Simulation summary

detailed balance with unit sticking on rev-vdW-DF2 predicts that Al(CH3CH(CH2)CH3)2(N(CH3)2) adsorbed on Al-terminated D023-ZrAl3(110) (remark: this method missed its lab check on binding energies; some starts fell apart, so it may be short-lived) has a log10 k_des(200 °C) in s⁻¹ of -1.6, a log10 k_des(300 °C) in s⁻¹ of 2.1 and a log10 k_des(400 °C) in s⁻¹ of 4.6.
detailed balance with unit sticking on r2SCAN+rVV10//rev-vdW-DF2 gives PH₃ on Al/Cu-terminated θ-CuAl₂(101) (remark: the same calculation in rev-vdW-DF2 missed its lab check on binding energies) a log10 k_des(200 °C) in s⁻¹ of 8.0, a log10 k_des(300 °C) in s⁻¹ of 9.3 and a log10 k_des(400 °C) in s⁻¹ of 10.1.
detailed balance with unit sticking on RPBE//rev-vdW-DF2 predicts that Cl_ad on the Al/Ru-terminated (110) facet of RuAl (remark: the same calculation in rev-vdW-DF2 missed its lab check on binding energies) has a log10 k_des(200 °C) in s⁻¹ of -18.6, a log10 k_des(300 °C) in s⁻¹ of -12.8 and a log10 k_des(400 °C) in s⁻¹ of -8.8.
detailed balance with unit sticking on rev-vdW-DF2 gives Ir(cod)Cp adsorbed on Ir(100) (cod: 1,5-cyclooctadiene) (remark: this method missed its lab check on binding energies) a log10 k_des(200 °C) in s⁻¹ of -1.1, a log10 k_des(300 °C) in s⁻¹ of 2.1 and a log10 k_des(400 °C) in s⁻¹ of 4.4.
detailed balance with unit sticking on r2SCAN+rVV10//rev-vdW-DF2 gives CH₃CHNH/Pt(111) (remark: the same calculation in rev-vdW-DF2 missed its lab check on binding energies) a log10 k_des(200 °C) in s⁻¹ of -0.6, a log10 k_des(300 °C) in s⁻¹ of 2.7 and a log10 k_des(400 °C) in s⁻¹ of 5.0.
detailed balance with unit sticking on r2SCAN+rVV10//rev-vdW-DF2 gives a MoOI₃ surface species on tetragonal MoSi₂(110) with Mo and Si in the outermost layer (remark: the same calculation in rev-vdW-DF2 missed its lab check on binding energies) a log10 k_des(200 °C) in s⁻¹ of -38.9, a log10 k_des(300 °C) in s⁻¹ of -28.7 and a log10 k_des(400 °C) in s⁻¹ of -21.6.
detailed balance with unit sticking on optB88-vdW//rev-vdW-DF2 predicts that Al(iPr-amd)I2 adsorbed at the Al-terminated Ni₂Al₃(101̄1) surface (iPr-amd: N,N'-diisopropylacetamidinate) (remark: the same calculation in rev-vdW-DF2 missed its lab check on binding energies; some starts fell apart, so it may be short-lived) has a log10 k_des(200 °C) in s⁻¹ of -3.8, a log10 k_des(300 °C) in s⁻¹ of 0.4 and a log10 k_des(400 °C) in s⁻¹ of 3.4.
detailed balance with unit sticking on optB88-vdW//rev-vdW-DF2 predicts that AlI on the (001) face of Al/Cu-terminated η2-CuAl in the b < c < a setting (remark: the same calculation in rev-vdW-DF2 missed its lab check on binding energies) has a log10 k_des(200 °C) in s⁻¹ of -5.7, a log10 k_des(300 °C) in s⁻¹ of -1.9 and a log10 k_des(400 °C) in s⁻¹ of 0.7.
detailed balance with unit sticking on r2SCAN+rVV10//rev-vdW-DF2 predicts that AlCl3 adsorbed on Ni(111) (remark: the same calculation in rev-vdW-DF2 missed its lab check on binding energies; some starts fell apart, so it may be short-lived) has a log10 k_des(200 °C) in s⁻¹ of -7.1, a log10 k_des(300 °C) in s⁻¹ of -3.1 and a log10 k_des(400 °C) in s⁻¹ of -0.3.
detailed balance with unit sticking on optB88-vdW//rev-vdW-DF2 gives Ti(N(CH3)2)2Cl2 adsorbed on Si/Ti-terminated C54-TiSi2(131) (axes a < b < c) (remark: the same calculation in rev-vdW-DF2 missed its lab check on binding energies) a log10 k_des(200 °C) in s⁻¹ of -13.3, a log10 k_des(300 °C) in s⁻¹ of -7.3 and a log10 k_des(400 °C) in s⁻¹ of -3.0.
detailed balance with unit sticking on optB88-vdW//rev-vdW-DF2 gives CH₃NCH₂* on Si-terminated Mo₅Si₃(110) (remark: the same calculation in rev-vdW-DF2 missed its lab check on binding energies) a log10 k_des(200 °C) in s⁻¹ of -4.9, a log10 k_des(300 °C) in s⁻¹ of -0.9 and a log10 k_des(400 °C) in s⁻¹ of 2.0.
detailed balance with unit sticking on r2SCAN+rVV10//rev-vdW-DF2 gives Al/Ni-terminated NiAl(110) with adsorbed Ni(CO)₄ (remark: the same calculation in rev-vdW-DF2 missed its lab check on binding energies) a log10 k_des(200 °C) in s⁻¹ of -4.8, a log10 k_des(300 °C) in s⁻¹ of -1.0 and a log10 k_des(400 °C) in s⁻¹ of 1.6.
detailed balance with unit sticking on r2SCAN+rVV10//rev-vdW-DF2 gives Co/Si-terminated CoSi₂(110) with adsorbed SiClI₃ (remark: the same calculation in rev-vdW-DF2 missed its lab check on binding energies) a log10 k_des(200 °C) in s⁻¹ of 4.7, a log10 k_des(300 °C) in s⁻¹ of 6.8 and a log10 k_des(400 °C) in s⁻¹ of 8.2.
detailed balance with unit sticking on r2SCAN+rVV10//rev-vdW-DF2 gives CH₃OH/HfSi(210) (Si termination, lattice parameters b < c < a) (remark: the same calculation in rev-vdW-DF2 missed its lab check on binding energies) a log10 k_des(200 °C) in s⁻¹ of 3.2, a log10 k_des(300 °C) in s⁻¹ of 5.4 and a log10 k_des(400 °C) in s⁻¹ of 6.9.
detailed balance with unit sticking on rev-vdW-DF2 gives Hf/N-terminated HfN(100) with adsorbed NO (remark: this method missed its lab check on binding energies) a log10 k_des(200 °C) in s⁻¹ of -14.2, a log10 k_des(300 °C) in s⁻¹ of -8.8 and a log10 k_des(400 °C) in s⁻¹ of -5.0.
detailed balance with unit sticking on r2SCAN+rVV10//rev-vdW-DF2 gives Sc(Me-amd)Cp2 adsorbed on Sc/Si-terminated ScSi(010) (axes c < a < b) (Me-amd: N,N'-dimethylacetamidinate) (remark: the same calculation in rev-vdW-DF2 missed its lab check on binding energies; an adsorbate's ring lies on the surface, and has nearly left its metal; some starts fell apart, so it may be short-lived) a log10 k_des(200 °C) in s⁻¹ of -6.3, a log10 k_des(300 °C) in s⁻¹ of -1.4 and a log10 k_des(400 °C) in s⁻¹ of 2.0.
detailed balance with unit sticking on optB88-vdW//rev-vdW-DF2 gives Al(Me-amd)Cl2 adsorbed on Al/Sc-terminated Al3Sc(111) (Me-amd: N,N'-dimethylacetamidinate) (remark: the same calculation in rev-vdW-DF2 missed its lab check on binding energies; a pose with a barely broken bond is lower; some starts fell apart, so it may be short-lived) a log10 k_des(200 °C) in s⁻¹ of 2.7.
detailed balance with unit sticking on optB88-vdW//rev-vdW-DF2 gives the Al(acac)(CH₃)₂ adsorbate on the (111) facet of copper (acac: acetylacetonate) (remark: the same calculation in rev-vdW-DF2 missed its lab check on binding energies) a log10 k_des(200 °C) in s⁻¹ of 7.9, a log10 k_des(300 °C) in s⁻¹ of 9.5 and a log10 k_des(400 °C) in s⁻¹ of 10.5.